SnO2, atomically thin sheet by DFT-r2SCAN => mean in-plane Young's modulus of the sheet 135.0 N/m
HfO2, atomically thin sheet by SevenNet-l3i5 (machine-learned potential) => mean in-plane Young's modulus of the sheet 141.8 N/m